Calculations on a vanadium dopant on a Sn site in berndtite (stannic sulfide) (P-3m1) (on 1 of 9 sublattice sites) with HSE06+D3(BJ) yield a calculated energy gap between occupied and unoccupied states of 0.000 eV and a highest spin magnetic moment among all atomic sites of 1.518 μ_B.
Calculations on an Ag dopant on an Y site (Ag_Y) in rock-salt yttrium(III) nitride (Fm-3m) (on 1 of 16 sublattice sites) with r²SCAN yield a calculated energy gap between occupied and unoccupied states of 0.000 eV.
Calculations on a neutral native In interstitial (In_i) in InGa6P3Sb4 (Cm) (42-site supercell) with HSE06 yield a calculated energy gap between occupied and unoccupied states of 0.000 eV.
Calculations on a neutral As vacancy (site 4 of 4) in In5AlP2As4 (P3m1) (48-atom cell) with r²SCAN (remark: doubtful: the moment doesn't fit the electron count, so bands are partly filled on this k-mesh) yield a calculated energy gap between occupied and unoccupied states of 0.000 eV.